Relaxed structures from a DFT study of Pd on In's site in InP (F-43m)

They can include metastable forms and reference structures, such as a clean host or a free molecule. Learned potentials proposed many of the starting structures, and made any amorphous part.

A periodic cell (In127P128Pd, net moment 1 μB), relaxed in r2SCAN:
256
Lattice="-11.8135 11.8135 11.8135 11.8135 -11.8135 11.8135 11.8135 11.8135 -11.8135" pbc="T T T"
In 11.821 8.864 -8.859
In 8.874 11.811 -8.866
P 13.292 7.383 -7.381
P 10.347 10.339 -7.379
P 7.401 13.28 -7.38
In 11.809 5.909 -5.908
In 8.857 8.869 -5.909
In 14.767 8.851 -5.894
P 7.371 4.453 -4.442
P 10.333 7.386 -4.431
P 16.237 7.363 -4.415
P 7.374 10.345 -4.438
P 13.292 10.329 -4.416
P 4.433 13.28 -4.412
P 7.386 16.234 -4.427
In 5.901 2.966 -2.966
In 8.859 5.907 -2.954
In 5.904 8.869 -2.956
In 8.859 11.816 -2.954
In 14.766 5.874 -2.934
In 11.816 8.845 -2.942
In 2.947 11.811 -2.938
In 5.91 14.763 -2.945
P 10.333 4.42 -1.48
P 16.24 4.38 -1.452
P 4.425 4.453 -1.498
P 1.478 7.386 -1.468
P 7.382 7.386 -1.48
P 13.288 7.355 -1.463
P 4.433 10.339 -1.465
P 10.337 10.332 -1.476
P 1.47 13.289 -1.463
P 7.393 13.294 -1.467
P 4.432 16.239 -1.471
In 11.827 0.009 0.014
In 14.794 2.847 0.036
In 8.851 2.949 -0.004
In 2.955 2.964 -0.017
In 0.002 5.904 0.003
In 5.904 5.909 -0.004
In 11.831 5.855 0.018
In 17.715 5.878 0.004
In 8.871 8.845 0.003
In 14.764 8.84 0.009
In 2.954 8.864 0.008
In 5.917 11.811 0.008
In 2.954 14.763 0.008
In 0.002 17.718 0.003
In 2.952 20.664 -0.013
P 7.371 -1.474 1.473
P 16.247 1.261 1.473
P -1.464 1.476 1.471
P 4.424 1.479 1.466
P 10.318 1.466 1.473
P 1.48 4.428 1.476
P 7.377 4.425 1.474
P 13.304 4.351 1.491
P 19.172 4.38 1.479
P 4.432 7.383 1.48
P 10.35 7.355 1.475
P 16.237 7.354 1.483
P 1.468 10.335 1.483
P 7.397 10.329 1.479
P 13.29 10.327 1.478
P 4.44 13.293 1.482
P 1.475 16.241 1.481
P -1.469 19.2 1.479
P 4.426 19.196 1.474
P 13.408 -1.256 1.597
In 17.684 2.847 2.925
In 5.898 -2.949 2.952
In 11.87 -2.833 2.954
In 17.661 -2.831 2.952
In 2.953 0.002 2.953
In 8.844 -0.003 2.959
Pd 14.765 0.188 2.953
In 11.849 2.847 2.98
In 0.007 2.949 2.955
In 5.898 2.949 2.952
In 2.953 5.906 2.953
In 8.879 5.873 2.953
In 14.766 5.857 2.953
In 11.821 8.84 2.952
In -0.014 8.851 2.953
In 5.919 8.851 2.954
In 2.953 11.815 2.953
In 8.873 11.812 2.952
In -0.017 14.778 2.955
In 5.923 14.778 2.951
In 2.953 17.72 2.953
P 16.122 -1.256 4.311
P 7.374 -4.428 4.428
P 13.296 -4.373 4.423
P 19.153 -4.362 4.413
P 4.423 -1.478 4.438
P 13.285 1.261 4.435
P 1.482 1.479 4.441
P 7.369 1.476 4.435
P -1.471 4.425 4.433
P 4.425 4.428 4.431
P 10.361 4.379 4.427
P 16.229 4.351 4.415
P 1.474 7.383 4.427
P 7.398 7.362 4.424
P 13.296 7.354 4.424
P -1.491 10.329 4.427
P 4.437 10.335 4.424
P 10.348 10.327 4.423
P 1.465 13.293 4.424
P 7.397 13.295 4.424
P 4.43 16.241 4.426
P -1.499 16.267 4.425
P 10.309 -1.47 4.452
In 14.765 -2.832 5.849
In 11.824 -5.869 5.896
In 17.71 -5.867 5.897
In 8.841 -2.957 5.915
In 0.007 -0.002 5.918
In 5.896 0.001 5.918
In 17.705 0.009 5.892
In 14.74 2.848 5.871
In -2.946 2.949 5.91
In 2.951 2.964 5.923
In 8.846 2.951 5.914
In 0.001 5.909 5.91
In 5.904 5.905 5.904
In 11.817 5.878 5.902
In 17.702 5.855 5.889
In -2.965 8.845 5.903
In 8.871 8.848 5.896
In 14.768 8.84 5.898
In 2.952 8.864 5.899
In -0.012 11.811 5.899
In 5.917 11.814 5.897
In -2.966 14.779 5.901
In 2.951 14.763 5.899
In 5.903 17.718 5.904
In 11.739 -0.003 5.981
P 16.226 -4.363 7.341
P 13.294 -7.36 7.369
P 10.331 -4.424 7.388
P 7.366 -1.482 7.398
P 13.268 -1.47 7.411
P -1.467 1.48 7.394
P 4.423 1.481 7.398
P 10.284 1.488 7.435
P 7.374 4.433 7.388
P 13.292 4.38 7.359
P 1.481 4.453 7.405
P -1.476 7.386 7.387
P 4.427 7.386 7.375
P 10.344 7.367 7.375
P 16.244 7.355 7.37
P -4.432 10.332 7.382
P 1.472 10.339 7.372
P 7.397 10.332 7.367
P 13.297 10.327 7.371
P -1.488 13.294 7.373
P 4.435 13.289 7.37
P 1.473 16.239 7.377
In 11.824 -8.848 8.846
In 14.768 -5.867 8.831
In 14.766 5.873 8.84
In -5.911 8.845 8.849
In 11.823 8.848 8.849
In 5.914 8.856 8.842
In 2.958 11.811 8.845
In 8.895 11.807 8.824
In 5.914 14.765 8.846
In 8.859 -5.908 8.86
In 5.896 -2.966 8.872
In 11.804 -2.957 8.879
In 2.951 -0.002 8.873
In 8.824 -0.006 8.896
In 0.005 2.965 8.872
In 5.895 2.965 8.874
In 11.806 2.951 8.874
In -2.953 5.907 8.861
In 2.951 5.947 8.889
In 8.859 5.905 8.86
In 0.001 8.869 8.862
In -2.954 11.816 8.86
In -0.005 14.763 8.852
P 10.345 -7.38 10.332
P 7.375 -4.446 10.345
P 4.422 -1.487 10.349
P 1.478 1.483 10.347
P 10.331 4.433 10.346
P -1.465 4.452 10.349
P -4.427 7.386 10.338
P 7.387 7.39 10.332
P 13.295 7.363 10.322
P -7.387 10.329 10.323
P -1.469 10.344 10.345
P 4.451 10.344 10.31
P 10.352 10.332 10.322
P -4.441 13.294 10.326
P 1.473 13.28 10.319
P 7.435 13.302 10.284
P 10.322 -1.482 10.353
P 7.358 1.485 10.362
P 4.425 4.454 10.351
P 1.493 7.451 10.38
In 5.98 11.813 11.74
In 8.873 -8.862 11.806
In 8.848 -2.966 11.824
In 0.002 -0.002 11.816
In 5.89 -0.004 11.83
In 11.801 0.001 11.823
In -2.942 2.965 11.819
In 2.95 2.969 11.822
In 8.846 2.965 11.824
In -5.904 5.909 11.815
In 0.009 5.946 11.823
In 5.895 5.945 11.825
In -2.952 8.869 11.815
In 8.877 8.856 11.805
In -5.915 11.811 11.803
In 2.953 8.982 11.872
P 10.321 -4.451 13.296
P 7.37 -1.487 13.298
P -1.468 1.483 13.292
P 4.421 1.485 13.298
P 10.322 1.481 13.296
P -4.409 4.453 13.295
P 1.481 4.457 13.295
P 7.369 4.454 13.295
P 4.422 7.441 13.297
P -1.435 7.451 13.307
P -10.332 10.335 13.282
P 7.409 10.344 13.268
In 8.84 -5.94 14.767
In 5.897 -2.974 14.769
In 2.953 -0.004 14.767
In 8.846 -0.002 14.768
In 0.008 2.969 14.764
In 5.897 2.969 14.77
In -2.925 5.947 14.765
In 8.83 5.947 14.769
In 2.953 5.95 14.767
P 7.369 -4.458 16.245
P 4.428 -1.486 16.243
P 1.484 1.485 16.235
P 7.373 1.483 16.241
P -1.464 4.454 16.239
P 4.425 4.457 16.239
In 0.016 -0.004 17.704
In 5.903 -0.002 17.718
In -2.94 2.965 17.709
In 2.956 2.969 17.711
P -1.452 1.485 19.172
P 4.427 1.483 19.187
P -4.426 4.433 19.188
In 2.954 -0.002 20.66
P 1.482 1.481 22.136
In 0.009 0.001 23.616

A periodic cell (In127P128Pd, net moment 1 μB), relaxed in HSE06:
256
Lattice="-11.8044 11.8044 11.8044 11.8044 -11.8044 11.8044 11.8044 11.8044 -11.8044" pbc="T T T"
In 11.812 8.857 -8.852
In 8.87 11.801 -8.859
P 13.282 7.377 -7.375
P 10.34 10.331 -7.374
P 7.398 13.27 -7.375
In 11.799 5.905 -5.904
In 14.755 8.844 -5.889
In 8.849 8.863 -5.905
P 7.364 4.45 -4.439
P 10.323 7.381 -4.428
P 16.224 7.356 -4.411
P 7.365 10.339 -4.438
P 13.282 10.321 -4.412
P 4.429 13.27 -4.406
P 7.381 16.222 -4.423
In 5.897 2.963 -2.963
In 8.851 5.903 -2.952
In 5.899 8.863 -2.955
In 8.851 11.807 -2.952
In 14.755 5.868 -2.931
In 11.807 8.838 -2.94
In 2.945 11.801 -2.933
In 5.906 14.752 -2.941
P 10.324 4.417 -1.479
P 16.228 4.375 -1.45
P 4.421 4.45 -1.498
P 13.277 7.349 -1.461
P 1.477 7.379 -1.466
P 7.375 7.381 -1.48
P 4.43 10.331 -1.463
P 10.328 10.324 -1.475
P 1.469 13.279 -1.46
P 7.388 13.283 -1.465
P 4.429 16.227 -1.469
In 11.819 0.017 0.015
In 14.782 2.843 0.035
In 8.843 2.948 -0.004
In 2.953 2.962 -0.017
In 11.822 5.849 0.018
In 0.001 5.899 0.004
In 5.9 5.905 -0.004
In 17.701 5.873 0.005
In 8.864 8.838 0.003
In 14.753 8.832 0.009
In 2.951 8.857 0.009
In -0.012 11.805 0.011
In 5.913 11.802 0.008
In 2.953 14.752 0.008
In 0.003 17.703 0.002
In 2.95 20.648 -0.013
P 7.365 -1.474 1.472
P 16.248 1.249 1.459
P -1.461 1.474 1.47
P 4.42 1.478 1.465
P 10.307 1.465 1.473
P 13.294 4.344 1.491
P 1.479 4.424 1.475
P 7.371 4.422 1.473
P 19.156 4.375 1.478
P 10.342 7.349 1.474
P 16.224 7.348 1.482
P 4.428 7.377 1.479
P 1.467 10.327 1.482
P 7.391 10.321 1.478
P 13.28 10.319 1.476
P 4.437 13.282 1.482
P 1.474 16.228 1.48
P -1.466 19.183 1.478
P 4.423 19.181 1.473
P 13.4 -1.249 1.597
In 17.647 -2.829 2.945
In 17.671 2.843 2.924
In 5.893 2.947 2.949
In 11.812 8.832 2.949
In 8.866 11.802 2.949
In 5.919 14.767 2.949
In 5.893 -2.948 2.951
In 11.862 -2.83 2.958
In 2.95 0.002 2.951
In 8.835 -0.003 2.957
Pd 14.755 0.219 2.951
In 11.838 2.843 2.978
In 0.008 2.947 2.954
In 2.95 5.902 2.951
In 8.873 5.868 2.951
In 14.755 5.851 2.951
In -0.014 8.844 2.951
In 5.915 8.844 2.952
In 2.95 11.806 2.951
In -0.018 14.767 2.954
In 2.95 17.706 2.951
P 16.109 -1.249 4.305
P 7.367 -4.426 4.425
P 13.286 -4.372 4.42
P 19.136 -4.356 4.409
P 4.42 -1.478 4.435
P 10.296 -1.471 4.449
P 13.262 1.248 4.444
P 1.481 1.478 4.438
P 7.362 1.474 4.432
P 16.215 4.344 4.412
P -1.47 4.422 4.43
P 4.422 4.424 4.428
P 10.354 4.375 4.424
P 13.286 7.348 4.42
P 1.473 7.377 4.424
P 7.393 7.356 4.421
P -1.49 10.321 4.425
P 4.434 10.327 4.42
P 10.341 10.318 4.419
P 1.464 13.282 4.421
P 7.391 13.284 4.42
P 4.427 16.228 4.422
P -1.499 16.254 4.422
In 14.748 -2.829 5.844
In 11.814 -5.866 5.892
In 17.695 -5.861 5.892
In 8.832 -2.958 5.912
In 0.007 -0.002 5.913
In 5.891 0 5.914
In 17.691 0.017 5.887
In 14.728 2.843 5.868
In -2.942 2.948 5.907
In 8.839 2.947 5.909
In 2.948 2.962 5.919
In 17.688 5.849 5.884
In 0.001 5.905 5.907
In 5.9 5.899 5.899
In 11.809 5.873 5.898
In -2.963 8.838 5.9
In 8.865 8.84 5.891
In 14.757 8.832 5.894
In 2.95 8.857 5.894
In -0.012 11.802 5.894
In 5.913 11.805 5.892
In -2.964 14.768 5.897
In 2.948 14.752 5.894
In 5.898 17.703 5.9
In 11.719 -0.015 5.987
P 16.212 -4.356 7.332
P 13.284 -7.355 7.364
P 10.322 -4.422 7.384
P 7.36 -1.481 7.393
P 13.257 -1.471 7.41
P -1.466 1.479 7.388
P 4.42 1.48 7.392
P 10.275 1.486 7.431
P 1.48 4.45 7.4
P 7.369 4.429 7.383
P 13.282 4.375 7.352
P 16.232 7.349 7.364
P -1.474 7.381 7.383
P 4.424 7.379 7.368
P 10.337 7.361 7.369
P -4.427 10.324 7.378
P 1.471 10.331 7.366
P 7.392 10.323 7.361
P 13.287 10.318 7.365
P -1.487 13.283 7.368
P 4.432 13.279 7.363
P 1.472 16.227 7.372
In 11.815 -8.842 8.84
In 14.757 -5.862 8.823
In 14.755 5.868 8.833
In -5.906 8.838 8.842
In 5.911 8.846 8.832
In 11.815 8.84 8.841
In 2.956 11.801 8.836
In 8.89 11.797 8.816
In -0.005 14.752 8.844
In 5.908 14.752 8.839
In 8.852 -5.905 8.854
In 5.891 -2.964 8.866
In 11.794 -2.958 8.875
In 2.949 -0.002 8.867
In 8.816 -0.008 8.89
In 11.797 2.947 8.867
In 0.004 2.963 8.866
In 5.891 2.963 8.867
In -2.95 5.903 8.855
In 2.948 5.943 8.884
In 8.854 5.899 8.852
In 0.002 8.863 8.857
In -2.95 11.807 8.855
P 10.337 -7.376 10.324
P 7.368 -4.444 10.338
P 4.418 -1.486 10.342
P 10.313 -1.481 10.346
P 1.477 1.481 10.339
P -1.463 4.45 10.342
P 4.421 4.45 10.343
P 10.324 4.429 10.337
P -4.422 7.381 10.331
P 7.383 7.383 10.323
P 13.285 7.356 10.314
P -7.381 10.321 10.315
P -1.465 10.339 10.341
P 4.448 10.333 10.297
P 10.345 10.323 10.314
P -4.437 13.283 10.318
P 1.472 13.27 10.308
P 7.431 13.291 10.275
P 7.352 1.484 10.354
P 1.493 7.448 10.375
In 5.986 11.79 11.72
In 8.867 -8.857 11.798
In 8.841 -2.964 11.816
In 0.001 -0.003 11.807
In 5.885 -0.004 11.821
In -2.939 2.963 11.81
In 2.947 2.966 11.813
In 8.839 2.963 11.816
In -5.898 5.905 11.806
In 0.01 5.943 11.815
In 5.892 5.939 11.814
In 8.874 8.846 11.795
In -2.948 8.863 11.807
In -11.795 11.805 11.793
In -5.911 11.802 11.793
In 2.957 8.975 11.863
P 10.313 -4.448 13.286
P 7.364 -1.486 13.288
P -1.466 1.481 13.282
P 4.418 1.483 13.288
P 10.314 1.48 13.286
P -4.405 4.45 13.285
P 7.363 4.45 13.285
P 1.479 4.453 13.284
P -1.431 7.448 13.298
P 4.419 7.433 13.287
P -10.323 10.327 13.272
P 7.409 10.333 13.258
In 8.832 -5.936 14.756
In 5.893 -2.972 14.758
In 2.95 -0.004 14.756
In 8.839 -0.002 14.758
In 0.008 2.966 14.753
In 5.893 2.966 14.759
In -2.922 5.943 14.753
In 2.95 5.943 14.756
In 8.823 5.943 14.758
P 7.363 -4.456 16.233
P 4.425 -1.485 16.23
P 1.483 1.483 16.223
P 7.367 1.481 16.229
P -1.462 4.45 16.226
P 4.422 4.453 16.227
In 0.016 -0.004 17.69
In 5.899 -0.003 17.705
In -2.938 2.963 17.696
In 2.954 2.966 17.698
P -1.451 1.484 19.157
P 4.424 1.481 19.172
P -4.423 4.429 19.174
In 2.952 -0.002 20.644
P 1.481 1.48 22.119

A periodic cell (In127P128Pd, net moment 3 μB), relaxed in HSE06:
256
Lattice="-11.8044 11.8044 11.8044 11.8044 -11.8044 11.8044 11.8044 11.8044 -11.8044" pbc="T T T"
In 11.805 8.888 -8.888
In 8.888 11.806 -8.888
P 7.377 7.377 -7.377
P 13.274 7.398 -7.398
P 10.33 10.331 -7.382
P 7.397 13.274 -7.398
In 5.901 5.901 -5.901
In 11.803 5.914 -5.914
In 8.854 8.855 -5.906
In 5.914 11.804 -5.914
P 7.373 4.424 -4.424
P 13.278 4.434 -4.434
P 4.423 7.373 -4.424
P 10.327 7.379 -4.428
P 7.378 10.328 -4.428
P 4.434 13.279 -4.434
In 11.804 2.956 -2.955
In 8.851 5.901 -2.952
In 14.756 5.903 -2.953
In 5.901 8.851 -2.952
In 11.804 8.854 -2.951
In 2.955 11.805 -2.955
In 8.853 11.805 -2.951
In 5.902 14.756 -2.953
In 5.895 2.948 -2.948
In 17.71 2.95 -2.949
In 2.947 5.896 -2.947
In 2.949 17.711 -2.949
P 7.377 1.475 -1.475
P 13.278 1.478 -1.477
P 19.186 1.473 -1.474
P 4.406 4.406 -1.47
P 10.328 4.427 -1.476
P 16.232 4.426 -1.476
P 1.474 7.377 -1.475
P 7.369 7.37 -1.474
P 13.28 7.377 -1.475
P 4.427 10.329 -1.476
P 10.326 10.327 -1.474
P 1.477 13.279 -1.477
P 7.377 13.281 -1.475
P 4.425 16.232 -1.476
P 1.473 19.186 -1.473
P 1.385 1.385 -1.385
Pd -0.001 0 0
In 5.899 0 0
In 11.804 0 0
In 17.709 0 0
In 2.916 2.916 -0.001
In 8.853 2.951 0
In 14.755 2.951 0
In 0 5.899 0
In 5.889 5.89 0.001
In 11.804 5.902 0
In 8.848 8.849 0
In 2.95 8.853 0
In -0.001 11.804 0
In 5.902 11.804 0
In 2.95 14.756 0
In -0.001 17.709 0
P 1.385 -1.386 1.385
P -1.386 1.386 1.385
P 7.377 -1.475 1.475
P 13.278 -1.478 1.478
P 19.186 -1.474 1.474
P 4.422 1.474 1.474
P 10.329 1.477 1.478
P 16.231 1.475 1.475
P 1.473 4.423 1.474
P 7.376 4.425 1.477
P 13.279 4.427 1.477
P -1.476 7.378 1.475
P 4.425 7.376 1.477
P 10.327 7.377 1.476
P 1.477 10.33 1.478
P 7.377 10.328 1.476
P -1.478 13.279 1.478
P 4.427 13.28 1.477
P 1.474 16.231 1.475
P -1.474 19.186 1.474
In 5.895 -2.948 2.948
In 17.71 -2.95 2.95
In 2.916 -0.002 2.917
In -0.002 2.916 2.917
In 5.898 2.95 2.95
In 17.712 2.948 2.948
In -2.948 5.896 2.948
In 2.949 5.898 2.95
In -2.95 17.711 2.95
In 2.947 17.713 2.948
In 11.804 -2.956 2.956
In 8.853 0 2.951
In 14.755 0 2.951
In 11.803 2.955 2.956
In 8.852 5.903 2.953
In 14.757 5.901 2.952
In -0.001 8.853 2.951
In 5.902 8.852 2.953
In 11.804 8.853 2.951
In -2.956 11.805 2.956
In 2.955 11.804 2.956
In 8.853 11.804 2.951
In 0 14.756 2.951
In 5.901 14.757 2.952
P 7.373 -4.424 4.424
P 13.278 -4.434 4.435
P 4.406 -1.47 4.407
P 10.328 -1.476 4.427
P 16.232 -1.476 4.426
P 1.474 1.474 4.423
P 7.376 1.476 4.426
P 13.279 1.476 4.427
P -1.47 4.406 4.407
P 4.427 4.427 4.427
P 10.329 4.434 4.434
P 16.235 4.424 4.424
P -4.425 7.373 4.424
P 1.476 7.377 4.426
P 7.38 7.38 4.431
P 13.28 7.379 4.428
P -1.477 10.329 4.428
P 4.434 10.33 4.435
P 10.329 10.329 4.427
P -4.435 13.279 4.435
P 1.476 13.28 4.427
P 7.378 13.281 4.428
P -1.477 16.232 4.426
P 4.423 16.235 4.424
In 5.901 -5.901 5.901
In 11.803 -5.914 5.915
In 8.851 -2.952 5.902
In 14.756 -2.953 5.903
In 2.947 -2.948 5.896
In 0 0 5.9
In 5.89 0.001 5.891
In 11.804 0 5.902
In -2.949 2.948 5.896
In 2.949 2.95 5.899
In 8.852 2.953 5.903
In 14.757 2.952 5.902
In -5.902 5.901 5.901
In 0 5.89 5.89
In 5.903 5.903 5.903
In 11.804 5.914 5.915
In -2.952 8.852 5.902
In 2.952 8.853 5.903
In 8.856 8.857 5.909
In -5.915 11.804 5.915
In -0.001 11.804 5.902
In 5.913 11.805 5.914
In -2.953 14.756 5.903
In 2.951 14.757 5.902
P 7.377 -7.377 7.378
P 13.274 -7.398 7.398
P 4.424 -4.424 7.374
P 10.327 -4.428 7.379
P 1.475 -1.475 7.378
P 7.369 -1.475 7.37
P 13.28 -1.476 7.377
P -1.476 1.475 7.378
P 4.425 1.476 7.377
P 10.327 1.475 7.377
P -4.425 4.424 7.374
P 1.476 4.426 7.377
P 7.38 4.431 7.381
P 13.28 4.428 7.379
P -7.378 7.377 7.378
P -1.475 7.37 7.37
P 4.43 7.38 7.38
P 10.334 7.398 7.398
P -4.428 10.328 7.379
P 1.475 10.328 7.377
P 7.397 10.334 7.398
P -7.399 13.274 7.398
P -1.476 13.281 7.377
P 4.427 13.281 7.379
In 8.848 0 8.849
In -0.001 8.849 8.849
In 11.805 -8.888 8.888
In 8.854 -5.906 8.855
In 5.901 -2.952 8.852
In 11.804 -2.951 8.854
In 2.95 0 8.853
In -0.001 2.951 8.853
In 5.902 2.953 8.853
In 11.804 2.951 8.854
In -2.953 5.901 8.852
In 2.952 5.903 8.853
In 8.856 5.909 8.857
In -5.907 8.855 8.855
In 5.908 8.856 8.857
In 11.803 8.888 8.888
In -8.888 11.806 8.888
In -2.952 11.805 8.854
In 2.951 11.804 8.854
In 8.887 11.803 8.888
P 10.33 -7.382 10.331
P 7.378 -4.428 10.328
P 4.427 -1.476 10.329
P 10.326 -1.475 10.327
P 1.477 1.477 10.33
P 7.377 1.476 10.328
P -1.477 4.427 10.329
P 4.434 4.434 10.33
P 10.329 4.427 10.33
P -4.428 7.379 10.328
P 1.475 7.377 10.328
P 7.397 7.398 10.335
P -7.382 10.331 10.331
P -1.475 10.327 10.327
P 4.427 10.329 10.33
P 10.418 10.418 10.419
In 8.887 -8.888 11.806
In 5.914 -5.914 11.804
In 2.955 -2.956 11.805
In 8.853 -2.951 11.805
In -0.001 0 11.805
In 5.902 0 11.805
In -2.956 2.955 11.805
In 2.955 2.955 11.804
In 8.853 2.951 11.804
In -5.915 5.914 11.804
In -0.001 5.902 11.805
In 5.914 5.914 11.805
In -8.888 8.888 11.806
In -2.952 8.854 11.805
In 2.951 8.854 11.804
In 8.887 8.888 11.804
P 7.398 -7.398 13.275
P 4.434 -4.434 13.279
P 1.477 -1.478 13.279
P 7.377 -1.476 13.281
P -1.478 1.478 13.279
P 4.427 1.476 13.28
P -4.435 4.434 13.279
P 1.476 4.427 13.28
P 7.378 4.428 13.281
P -7.398 7.398 13.275
P -1.476 7.377 13.281
P 4.427 7.379 13.281
In 5.902 -2.953 14.757
In 2.95 0 14.756
In 0 2.951 14.756
In 5.901 2.952 14.757
In -2.953 5.903 14.757
In 2.951 5.901 14.757
P 4.425 -1.476 16.233
P 1.474 1.475 16.232
P -1.477 4.425 16.233
P 4.423 4.424 16.236
In 2.949 -2.95 17.711
In -0.001 0 17.71
In -2.95 2.95 17.711
In 2.947 2.948 17.713
P 1.473 -1.473 19.186
P -1.475 1.474 19.187
